1. trigonal CoN2F2 (P-3m1, #164): r²SCAN+rVV10 shifted to the HSE06 gap refractive index at long wavelengths 1.46, electronic permittivity 2.14, refractive index at 589 nm 1.47, birefringence at long wavelengths 0.078, birefringence at 589 nm 0.079, Abbe number 89
2. triclinic C13H12F3N5 (P-1, #2): r²SCAN+rVV10 mean Bader charge (C) 0.43 e, mean Bader charge (H) 0.07 e, mean Bader charge (N) -0.88 e, mean Bader charge (F) -0.68 e